DFT results

compound, case, method, remark, quadrupole coupling C_Q of ¹⁷O [MHz], field-gradient asymmetry η
amorphous InGaZnO4 generated with a cooling rate of 270 K/ps, "O atom (bonded to 1 In and 3 Zn; 2.86 Å from the defect) at an O vacancy holding one H (charge +1; as H on metal; the missing O was bonded to 2 In and 2 Zn; nearest metals Zn at 2.0 Å, Zn at 2.0 Å, In at 2.1 Å, Zn at 3.2 Å and Ga at 3.3 Å)", r2SCAN meta-GGA, such values missed their lab check; a learned potential made the glass; includes a lasting rearrangement of the glass, -3.75, 0.85